First-principles data

Compound; Space group; Case; Method; Remark; Result
trigonal In₃SeF₇; P3m1; -; PET-MAD-S 1.6+D3(BJ) (machine-learned potential); without LO-TO splitting; top zone-centre optical mode 464 1/cm
(112̄0)-oriented hexagonal Zr₄SnC₂Sb surface; P6̄m2; 5.1 Å film; LDA; -; electron work function 3.9 eV
copper trifluoride; -; two-dimensional (2D) nanosheet; HISS; -; electron affinity 8.1 eV
orthorhombic Hf₂MoPtSi₂; Pmn2₁; Zr-for-Hf substitution (9-fold site), 1 in 8; r²SCAN; -; DOS within ~0.4 eV of E_F 0.508 states/eV per atom